Calculated properties

Crystal  Space group  Case  Functional  Remark  Result
one-layer MoS2 bearing 2.9 added F atoms per nm²  -  recoil ejection of MoF3S from the surface, center-of-mass impulse on MoF3S along the outward normal, with its Mo atom 1.57 Å below the highest atom and 1 Mo-S bond to the substrate, cell area 1.40 nm², T = 0 K  r²SCAN+rVV10 on r²SCAN geometries  not checked against measurements  neutral MoF3S removal energy at frozen geometry 2.37 eV
Ga2O3 in the amorphous phase  -  O atom (bonded to 3 Ga; 2.54 Å from the defect) at an O vacancy (charge +2; the missing O was bonded to 4 Ga; nearest metals Ga at 2.0 Å, Ga at 2.1 Å, Ga at 2.5 Å, Ga at 2.7 Å and Ga at 3.1 Å)  HSE06 on r²SCAN geometries  such values missed their lab check; a learned potential made the glass  ¹⁷O quadrupolar coupling constant C_Q 6.41 MHz
insertion SiHCl3(g) + GeH2(g) → GeH3SiCl3(g)  -  -  transition-state theory with Eckart tunneling on ωB97M-V//ωB97X-D3(BJ)  this method missed its lab check on rates; a lower saddle may exist; overstated, as the saddle lies below the reactants; may be far slower at low pressure  log10 k at 100 °C (high-pressure limit, k in cm³ molecule⁻¹ s⁻¹) -13.7; log10 k at 200 °C (high-pressure limit, k in cm³ molecule⁻¹ s⁻¹) -13.7; log10 k at 300 °C (high-pressure limit, k in cm³ molecule⁻¹ s⁻¹) -13.6; log10 k at 400 °C (high-pressure limit, k in cm³ molecule⁻¹ s⁻¹) -13.6
H3PO4-promoted aqueous-phase hydrolysis of the Si-N linkage in the SiF3-N(CH3)2 cluster representing SiCN  -  1 M etchant, 3 more waters treated explicitly, associative channel  ωB97M-V/SMD//B3LYP-D4  this method missed its lab check  G_rel of the 3rd intermediate (adduct, T = 25 °C, zero at isolated reactants) -53.8 kJ/mol; Gibbs free energy of the product complex relative to the separated reactants at 25 °C -95.8 kJ/mol
TaCl5/a-HfO2 (6.7 F nm⁻²)  -  associative (non-dissociative) adsorption at 0.84 nm⁻²  r²SCAN+rVV10  not checked against measurements; one small patch, and a learned potential made the glass; the surface is metastable, as it has a lower form  adsorption energy E_ads (negative = exothermic) -2.01 eV
antiferrodistortive STO  -  platinum at the titanium position, charge +1, spin 1/2, about C1 symmetry, nucleus: Pt with 6 O at 1.93 to 1.99 Å, part of the defect and with the most spin  PBEsol on HSE06 geometries  transition-metal guests' couplings missed their lab check; much of the isotropic part may be the PAW potential's error; some of the distortion may be the host's own; the orbital term is left out, and may be large  ¹⁹⁵Pt isotropic hyperfine constant -522 MHz
H at the Σ13 (510)[001] symmetric tilt grain boundary in fcc Cu  -  interstitial, 3.07 solute atoms per nm²  r²SCAN + Landauer transport  this method missed its lab check on pure metals' clean boundaries; may not be converged  RA_doped − RA_clean 0.080 fΩ m²; resistance-area product 0.192 fΩ m²; ⟨R⟩, average electron reflection probability 17.8 %; G/A (Landauer) 0.9281 ×10¹⁵ S/m²
α-aluminum oxide  -  pair made of carbon at the aluminum position and zirconium at the aluminum position, charge -1, spin 1/2, about C1 symmetry, nucleus: Al with 6 O at 1.81 to 1.97 Å, 2.68 Å from the atom with the most spin  PBEsol on HSE06 geometries  this charge is never the stable one  ²⁷Al quadrupolar coupling constant -2.87 MHz; net unpaired spin inside the atomic Voronoi polyhedron 0.015 electrons
aqueous-phase oxidation of SiF2-Si at its Si-Si bond (edge site, H-passivated Si10 cluster, (100) model) by H2O2 with HCl  -  microsolvated with 3 more H2O, 1 mol/L etchant, pre-formed etchant complex, alternative route, oxidation in a single step  LC-ωPBE-D3(BJ)/SMD//B3LYP-D4  this method missed its lab check  effective activation Gibbs energy at 25 °C (maximum rise above the lowest preceding minimum, reactants included) 93.5 kJ/mol
gallium(III) arsenide  -  pair made of a gallium antisite on the arsenic site and magnesium at the gallium position, charge -1, atom: As with 3 Ga at 2.43 to 2.44 Å and 1 Mg at 2.52 Å, 2.5 Å from the defect  PBEsol ΔSCF on r²SCAN geometries  such values missed their lab check; one k-point can split like atoms by about 0.3 eV  E_B(As 3d) − E_B(As 3d, perfect crystal) -0.52 eV
gas-phase formation of GeI4 and H2 from GeHI3 and HI by protonolysis  -  -  PW6B95-D3(BJ)//ωB97X-D3(BJ)  -  heat of reaction ΔH at 298 K -68.5 kJ/mol
reaction Ti(C6H6)2* → Ti(cyclo[CCHCHCHCHCH])(C6H6)* + H* on Si-terminated C54-TiSi2(111) precovered with 1.7 C6H6 per nm²  -  in-plane cell area 1.82 nm²  RPBE//rev-vdW-DF2  the barrier may be too low, as DFT didn't follow the whole path; any barrier to entering the layer is left out  E_TS − E(gas-phase reactant) 1.32 eV
H at an O vacancy site in amorphous In Nb oxide with In and Nb in the atomic ratio 5:1  -  -  DD-PBE0  a learned potential made the glass; not checked against measurements  standard deviation over sites of the lowest single-hop barrier, charge +1, from H on metal to a hydroxyl 0.87 eV; SD over sites of the lowest one-hop barrier, H moving among the metal atoms, q = +1 0.65 eV
MgO  Fm-3m  B on Mg's site next to a vacancy of O, charge 0, Cs symmetry, local vibrational mode: the highest of 2  RPBE at r²SCAN's lattice  its lab check passed, but had no case like this  harm. freq. 757 cm^-1
amorphous InGaZnO_x (In/Ga/Zn molar ratio 1/2/1)  -  Ga atom (bonded to 4 O; 3.77 Å from the defect) at interstitial H (charge +1; as a hydroxyl; nearest metals In at 2.6 Å, Zn at 2.7 Å, In at 2.8 Å, Zn at 2.9 Å and In at 3.0 Å)  r²SCAN  not checked against measurements; a learned potential made the glass; without the cell's charged background, about 0.2 eV higher per unit of positive charge; with the core hole its sign may differ  initial-state Ga 1s core-level shift (CLS) from the mean Ga binding energy in the defect-free film -0.07 eV; Ga 1s BE shift (initial state only, same atom, defective minus pristine) 0.00 eV
Si(111), with one OH on each top Si atom  -  ordered monolayer of the silanetriol C8H20O3Si (O-H* + R-Si(OH)3 → O-Si(OH)2R* + H2O, R = octyl), 3.91 molecules per nm², 2 per cell  rev-vdW-DF2  the silanes aren't cross-linked  gauche defect count of the molecular tails 1 per cell; mean number of surface anchoring bonds 1 per molecule; mean molecule–substrate silicon–oxygen bond distance 1.67 Å
H–Ge(100)(2×1) with one Ge–H bond per dimer atom  -  N atom (in C6H14N; bonded to 2 C, and to Ge of the surface) of the adsorbed product of the step Ge-H* + SiH3(NiPr2) → Ge-NiPr2* + SiH4, coverage 0.78 × 10¹⁴ cm⁻²  PBEsol ΔSCF on r²SCAN+rVV10 geometries  the product may have lower forms  E_B(N 1s) (adsorbate-free surface E_vac = 0, calibrated to one experimental line) 402.22 eV
cyclo[CHCHCHCHCHCHCHCH] adsorbed on Al/Cu-terminated η2-CuAl(001) (axes b < c < a)  -  -  optB88-vdW//rev-vdW-DF2  the same calculation in rev-vdW-DF2 missed its lab check on binding energies  harmonic Gibbs free energy of adsorption at 10 Pa and 200 °C -1.19 eV; harmonic Gibbs free energy of adsorption at 10 Pa and 300 °C -0.91 eV; harmonic Gibbs free energy of adsorption at 10 Pa and 400 °C -0.64 eV
low-density amorphous structure of InGaZnO4 at 4.75 grams per cubic centimetre  -  O atom (bonded to 1 In, 1 Ga and 1 Zn; 3.06 Å from the defect) at an O vacancy (charge 0; the missing O was bonded to 2 In and 1 Ga; nearest metals Ga at 1.4 Å, In at 2.0 Å, In at 2.0 Å, Ga at 3.1 Å and Zn at 3.1 Å)  r²SCAN  not checked against measurements; a learned potential made the glass; with the core hole its sign may differ  initial-state O 1s core-level shift (CLS) from the mean O binding energy in the defect-free film -0.26 eV; O 1s BE shift (initial state only, same atom, defective minus pristine) -0.44 eV
α-cristobalite SiO2(101) with a surface NH2 density of 4.9 nm⁻²  -  etch step (*O)3Si(NH2) + H2O(g) → (*O)2Si(NH2)(OH) + *OH (H2O breaking the Si-O back bond), simulation cell of 1.63 nm²  r²SCAN+rVV10  the surface is metastable, as it has a lower form; charges from the smooth valence density  Bader charge of the reacting Si atom at the transition state 3.22 e; Bader charge of the reacting H atom at the transition state 0.64 e
amorphous InGaZnO_x (In/Ga/Zn molar ratio 1/3/2)  -  Zn atom (bonded to 4 O; 3.76 Å from the defect) at an O vacancy (charge +2; the missing O was bonded to 2 Ga and 1 Zn; nearest metals Ga at 2.0 Å, Zn at 2.2 Å, Ga at 2.2 Å, Ga at 2.9 Å and Ga at 2.9 Å)  r²SCAN  such values missed their lab check; a learned potential made the glass; the sign means little, as η is near 1  C_Q (e²qQ/h) of ⁶⁷Zn -28.0 MHz; asymmetry parameter η of the electric field gradient tensor 0.90
gaseous 4-ClC6H4NH2  -  name: 4-chloroaniline  G0W0@ωB97X-D3(BJ)//ωB97X-D3(BJ)  not checked against measurements  E_B of occupied level 16 (numbered from the HOMO, degenerate levels grouped) 20.3 eV; E_B of occupied level 17 (numbered from the HOMO, degenerate levels grouped) 22.6 eV; E_B of occupied level 18 (numbered from the HOMO, degenerate levels grouped) 23.8 eV; E_B of occupied level 19 (numbered from the HOMO, degenerate levels grouped) 25.3 eV; E_B of occupied level 20 (numbered from the HOMO, degenerate levels grouped) 27.0 eV; E_B of occupied level 21 (numbered from the HOMO, degenerate levels grouped) 28.8 eV
aluminum nitride  -  strontium at the aluminum position, charge +2, spin 3/2, about Cs symmetry, nucleus: Al with 4 N at 1.84 to 1.91 Å, 1.91 Å from the atom with the most spin, mean of 4 alike  HSE  the ground state is unsure; the isotropic part lacks core polarization  smallest-magnitude principal value of the ²⁷Al hyperfine tensor -8.51 MHz; ²⁷Al principal hyperfine constant A_ii (middle in magnitude) -9.24 MHz; largest-magnitude principal value of the ²⁷Al hyperfine tensor -9.36 MHz
Mn_Ni at the (111) twin boundary of MnP-type NiSi  -  Ni substitutional site, 1.6 Å off the boundary plane, 1 solute/1.14 nm²  r²SCAN  not checked against measurements  energy change on moving the solute from a substitutional site in bulk NiSi to the segregation site -0.03 eV